formula  symmetry  functional  bulk modulus B0 [GPa]
Pd6GaSb2  P-62m, #189  r²SCAN  145
Cr3BeP2  Pmc21, #26  r²SCAN  114
Hf3Mn2RuO  F-43m, #216  r²SCAN  156
Hf3Co4Pd2In3  I4/mmm  r²SCAN  150
RbNbO3  Fd-3m, #227  r²SCAN  135
InSbTe  R-3m, #166  r2SCAN+rVV10  24
C3HBN  P-3m1, #164  r2SCAN+rVV10  137
FeVO3  C2  r2SCAN+U  215
BaMgTe2  I4/mcm  r2SCAN+rVV10  37
Zr2VCrAs2  Pmc21  r²SCAN  135
Tl2Se2O7  P1, #1  r²SCAN  18
CuMgO2  I41/amd  r2SCAN+U  156